First-principles data

PBE+D3(BJ) run on tetragonal GaAlP2 [P-4m2] finished: volume = 20.3 Å^3/atom